formula, symmetry, case, method, remark, γ_surf [J/m²], observed
YScInN3, Imm2, "(010) surface, 9.4 Å film", MACE-MPA-0+D3(BJ) (machine-learned potential), -, 1.42, -
NaTl-type LiZn, Fd-3m, "(111) surface, 7.1 Å film", PET-OMat-S (machine-learned potential), -, 0.67, -
hcp Ni, P63/mmc, "(10-10) surface, 6.4 Å film", DFT (PBEsol), -, 2.35, Ni (Fm-3m): mean surface energy 2.28 J/m²
rhombohedral ScInO₃(0001), No. 148, 14.2 Å slab, DFT (PBEsol), doubtful: it includes the strain energy of another functional's geometry, 1.38, -
hexagonal Na₆SbBi(112̄0), No. 187, 10.7 Å slab, PET-MAD-S 1.6+D3(BJ) (machine-learned potential), -, 0.50, -
monoclinic Mg₂ZnO₃(001), No. 12, 11.3 Å slab, DFT (PBEsol), -, 1.44, -
Mo3CrN4, P-6m2, "(11-20) surface, 5.6 Å film", DFT (PBEsol), doubtful, 2.57, -
orthorhombic IrCo₂(100), No. 71, 6.4 Å slab, DFT (PBEsol), doubtful, 3.30, -
HfTaC2, R-3m, "(11-20) surface, 8.0 Å film", DFT (PBE), doubtful: it includes the strain energy of another functional's geometry, 3.52, -
α-tungsten(111), -, 10.1 Å slab, DFT (LDA), -, 3.97, W (Im-3m): mean surface energy 2.765 J/m²
rhombohedral Mg₂AsI(112̄0), No. 160, 11.0 Å slab, DFT (PBE), doubtful: it includes the strain energy of another functional's geometry, 0.30, -
tetragonal ordered Mg₀.₂Hg₀.₈S(100), No. 119, 6.2 Å slab, MACE-MPA-0 (machine-learned potential), -, 0.26, -